When the (110) facet of Y-Sc-Rh compound Y₂ScRh₃ (P4/mmm, #123) (t_film = 9.3 Å) is calculated with PBEsol, the calculated E_gap is 0.00 eV.

When the point defect S_P in calcium iron iridium phosphide (CaFeIrP₂) (I4̄m2, #119) (on 1 of 10 sublattice sites) is calculated with PBEsol+DMFT, the largest lasting magnetic moment of any d shell in the paramagnetic regime is 0.233 Bohr magnetons and the maximum instantaneous local moment of a d shell is 1.704 Bohr magnetons.

When the point defect Vac_Ir[0] (8-fold site) in La-Ir-Ga compound La₃Ir₃Ga₂ (P2₁/m, #11) (supercell size: 32 atoms, reference: pure elements) is calculated with vdW-DF-C09 (remark: doubtful: it includes the strain energy of another functional's geometry), the E_f is 1.45 eV.

When the (11-20) surface of CsO3Cl (R3m) (6.3 Å film) is calculated with AM05, the calculated E_gap is 5.23 eV.

We ran HSE06 on the (001) surface of PdAg2 (Pnma) (9.1 Å film) (remark: doubtful: it includes the strain energy of another functional's geometry) and found that its surface energy σ is 0.97 J/m^2.

When the (100) surface of TaRh2 (Cmmm) (5.8 Å film) is calculated with BEEF-vdW, the work function φ is 4.84 eV.

We ran GAM on Rb₃K₂CuAsP (R3m, #160) and found that its compression modulus is 15 GPa.

When the (110) facet of Ti-Co-Ni-Cu compound TiCoNiCu (P4mm, #99) (t_film = 6.3 Å) is calculated with LDA, the work function φ is 4.94 eV.